Simulation summary

InGaAlN3 (space group Cc, #9) was studied in HSE, where its calculated widest band gap in the vicinity of the Fermi level equals 2.892 eV and its calculated energy of the lowest unoccupied state relative to the highest occupied state equals 2.892 eV.
Within HSE, a Sb_S center in Ag2SO3 (space group P21/c, #14) (1 out of 8) is found to have a calculated widest band gap in the vicinity of the Fermi level of 2.359 eV, a calculated energy of the lowest unoccupied state relative to the highest occupied state of 1.109 eV, a total spin magnetic moment of the cell of 1 μ_B and a maximum site-projected spin moment of 0.270 μ_B. As measured, undoped Ag2SO3 (P21/c) has an optical gap of 3.31 eV (powder, UV-vis diffuse reflectance).
Within r2SCANh, a neutral V_Se center in Cd4SSe2Te (space group Amm2, #38) (32 atoms/cell) is found to have a calculated widest band gap in the vicinity of the Fermi level of 1.641 eV and a calculated energy of the lowest unoccupied state relative to the highest occupied state of 1.641 eV.
Within r²SCAN, a Ti_Nb center in Li2TaNbO6 (space group P4mm, #99) (1 out of 4) is found to have a calculated widest band gap in the vicinity of the Fermi level of 2.361 eV and a calculated energy of the lowest unoccupied state relative to the highest occupied state of 0.000 eV.
TiPtO4 (space group I41md, #109) was studied in HSE, where its calculated widest band gap in the vicinity of the Fermi level equals 2.336 eV and its calculated energy of the lowest unoccupied state relative to the highest occupied state equals 2.336 eV.
Al4PAs3 (space group P-4m2) was studied in HSE, where its calculated widest band gap in the vicinity of the Fermi level equals 2.002 eV and its calculated energy of the lowest unoccupied state relative to the highest occupied state equals 2.002 eV.
Gd substituting for La in LaY5N6 (space group C2/m) (1 in 4) was studied in PBE0, where its calculated widest band gap in the vicinity of the Fermi level equals 1.658 eV, its calculated energy of the lowest unoccupied state relative to the highest occupied state equals 1.658 eV, its total spin magnetic moment of the cell equals 7 μ_B and its maximum site-projected spin moment equals 6.969 μ_B.
Within B1WC, Cd2ZnS2Se (space group Cm, #8) is found to have a calculated widest band gap in the vicinity of the Fermi level of 1.768 eV and a calculated energy of the lowest unoccupied state relative to the highest occupied state of 1.768 eV.
ThCdNAs (space group R-3m) was studied in DSH, where its calculated widest band gap in the vicinity of the Fermi level equals 1.159 eV and its calculated energy of the lowest unoccupied state relative to the highest occupied state equals 1.159 eV.
A Sr_Rb center in RbNbOBr4 (space group C2, #5) (1 out of 4) was studied in r2SCAN+D3(BJ), where its calculated widest band gap in the vicinity of the Fermi level equals 1.697 eV and its calculated energy of the lowest unoccupied state relative to the highest occupied state equals 0.000 eV.
Within GGA-PBEsol, a neutral S_Te center (site 1 of 2) in ordered CdS0.25Te0.75 (space group P-4m2, #115) (32 atoms/cell) is found to have a calculated widest band gap in the vicinity of the Fermi level of 0.469 eV and a calculated energy of the lowest unoccupied state relative to the highest occupied state of 0.469 eV.
Within HSE12s, AgCu2PS4 (space group Pmn21, #31) is found to have a calculated widest band gap in the vicinity of the Fermi level of 2.758 eV and a calculated energy of the lowest unoccupied state relative to the highest occupied state of 2.758 eV.
A Cl_Sn center in antiperovskite Ca3SnO (1 out of 7) was studied in HSE, where its calculated widest band gap in the vicinity of the Fermi level equals 0.741 eV and its calculated energy of the lowest unoccupied state relative to the highest occupied state equals 0.000 eV.
A Cl_Se center in BeAg2SnSe4 (space group I-4, #82) (1 out of 16) was studied in HSE, where its calculated widest band gap in the vicinity of the Fermi level equals 0.685 eV, its calculated energy of the lowest unoccupied state relative to the highest occupied state equals 0.685 eV, its total spin magnetic moment of the cell equals 1 μ_B and its maximum site-projected spin moment equals 0.209 μ_B.
Within r²SCAN, a Cd_Cu center in KCuBi2S4 (space group P21, #4) (1 out of 4) is found to have a calculated widest band gap in the vicinity of the Fermi level of 0.728 eV and a calculated energy of the lowest unoccupied state relative to the highest occupied state of 0.000 eV.
Within r2SCAN+rVV10, ScAg3As2O7N (space group Cm, #8) (dopants on nearby sites) (remark: doubtful) is found to have a calculated widest band gap in the vicinity of the Fermi level of 0.350 eV.